First-principles data

Compound	Symmetry	System	expt.	Theory	Remark	Result
WRu2Cu	Pmmm	-	-	SOGGA11	-	lowest optical phonon at the zone centre (negative if imaginary) -36.13 cm⁻¹
tetragonal Co3 Ga4 Ti1	P4/mmm	lattice fixed to that of MnCo3Ga4	-	MACE-MPA-0 (machine-learned potential)	-	lowest optical phonon at the zone centre (negative if imaginary) 91.97 cm⁻¹
rock-salt MgSe	Fm-3m	+3.6% uniaxial strain along [001]	unstrained MgSe (rock salt, Fm-3m): refractive index 2.44 (at 589 nm); unstrained MgSe (rock-salt, Fm-3m): electronic permittivity 5.95	LDA	-	lowest optical phonon at the zone centre (negative if imaginary) 119.5 cm⁻¹; mean electronic relative permittivity 6.723; long-wavelength refractive index (mean over directions) 2.593; birefringence (extraordinary less ordinary index) 0.027
rhombohedral As3 Ga4 In1 P2	R3m	under 2 GPa	-	PBEsol	-	lowest optical phonon at the zone centre (negative if imaginary) 40.08 cm⁻¹
Y2SiMoO8	I-4	+1.2% biaxial strain in the (001) plane	-	r²SCAN+D3(BJ)-ATM	-	lowest optical phonon at the zone centre (negative if imaginary) 102.1 cm⁻¹; mean electronic relative permittivity 4.306; long-wavelength refractive index (mean over directions) 2.075; birefringence (extraordinary less ordinary index) -0.089
rhombohedral Al5 As4 In2 P3	R3m	-	-	PET-OMAD-S (machine-learned potential)	-	lowest optical phonon at the zone centre (negative if imaginary) 34.09 cm⁻¹
cubic perovskite BaMoO3	Pm-3m	-1% uniaxial deformation along [001]	-	HSE06	-	lowest optical phonon at the zone centre (negative if imaginary) 142.9 cm⁻¹
BiVO4	C2/m	-	BiVO4 (phase not stated): refractive index 2.45 (single crystal, at 670 nm, mean refractive index)	r2SCAN	-	lowest optical phonon at the zone centre (negative if imaginary) -90.73 cm⁻¹; mean electronic relative permittivity 4.904; long-wavelength refractive index (mean over directions) 2.215
orthorhombic arsenic trifluoride	Pna21	under 1.5 GPa	-	r²SCAN+D3(BJ)	-	lowest optical phonon at the zone centre (negative if imaginary) 19.22 cm⁻¹
monoclinic ordered AlP0.8Sb0.2	Cm	lattice fixed to that of Ga5P4Sb	-	HSE06	-	lowest optical phonon at the zone centre (negative if imaginary) 77.16 cm⁻¹
gray selenium	-	+1.5% uniaxial deformation along [1-100]	-	rVV10	doubtful: it relaxed to a cell whose proportions differ from the given one's by over 8%	lowest optical phonon at the zone centre (negative if imaginary) 112.2 cm⁻¹
hexagonal Mo1 N4 Nb1 Ti2	P-6m2	-	-	PBEsol	-	lowest optical phonon at the zone centre (negative if imaginary) 134.7 cm⁻¹; resistivity from phonons at 300 K (in the basal plane) 43.22 μΩ cm; resistivity from phonons at 300 K (along c) 247.3 μΩ cm; electron-phonon coupling constant λ 0.597; electrons' mean free path at 300 K 2.295 nm
orthorhombic Si2 Ta1 W2 Zr1	Fmm2	-	-	r2SCAN	-	lowest optical phonon at the zone centre (negative if imaginary) 87.42 cm⁻¹
tetragonal Ga1 Li2 O4 Sc1	I-4	lattice fixed to that of Li2GaAlO4	-	HSEsol	-	lowest optical phonon at the zone centre (negative if imaginary) 218.8 cm⁻¹
orthorhombic Mo4 Ta1 W1	Cmmm	biaxial ε∥ = -2%, (010) plane	-	HSE06	-	lowest optical phonon at the zone centre (negative if imaginary) 141.9 cm⁻¹
tetragonal ordered Sr0.5Ca0.5O	P4/mmm	under 4 GPa	-	PBEsol	-	lowest optical phonon at the zone centre (negative if imaginary) 153.0 cm⁻¹; mean lattice thermal conductivity at 300 K 10.02 W/(m K); lattice thermal conductivity across the c axis at 300 K 10.48 W/(m K); lattice thermal conductivity along the c axis at 300 K 9.099 W/(m K); mean lattice thermal conductivity at 300 K with a single isotope of each element 10.10 W/(m K)
PdIn2	I4/mcm	+1.6% biaxial strain in the (100) plane	-	MACE-MPA-0 (machine-learned potential)	-	lowest optical phonon at the zone centre (negative if imaginary) 63.32 cm⁻¹
LiAlI4	I-4	-0.5% biaxial strain in the (100) plane	-	HSE06	-	lowest optical phonon at the zone centre (negative if imaginary) 25.28 cm⁻¹
monoclinic Ca1 Hf1 Na2 Te4	P2/m	-	-	LDA	-	lowest optical phonon at the zone centre (negative if imaginary) 42.48 cm⁻¹
AgGaGeSe4	I-4	-1.2% uniaxial strain along [100]	-	r2SCAN	-	lowest optical phonon at the zone centre (negative if imaginary) 48.43 cm⁻¹; mean electronic relative permittivity 7.602; long-wavelength refractive index (mean over directions) 2.757
trigonal S2 Se2 W1 Zr1	P3m1	+1.6% (0001) biaxial strain, out-of-plane dimension fixed	-	rVV10	-	lowest optical phonon at the zone centre (negative if imaginary) 18.65 cm⁻¹
monoclinic Al4 As2 In1 Sb3	Cm	+2% [010] uniaxial strain, lateral dimensions fixed	-	PBEsol	-	lowest optical phonon at the zone centre (negative if imaginary) 41.98 cm⁻¹
tetragonal Ag1 Au1 Pt2 Zr8	I4/mmm	-2.4% (100) biaxial strain, out-of-plane dimension fixed	-	MACE-MPA-0 (machine-learned potential)	-	lowest optical phonon at the zone centre (negative if imaginary) 55.44 cm⁻¹
tetragonal Cd1 N2 Si1	I-42d	under 6 GPa	-	PET-OMAD-S+D3(BJ) (machine-learned potential)	-	lowest optical phonon at the zone centre (negative if imaginary) 103.6 cm⁻¹; mean lattice thermal conductivity at 300 K 28.48 W/(m K); lattice thermal conductivity across the c axis at 300 K 30.05 W/(m K); lattice thermal conductivity along the c axis at 300 K 25.35 W/(m K); mean lattice thermal conductivity at 300 K with a single isotope of each element 30.44 W/(m K)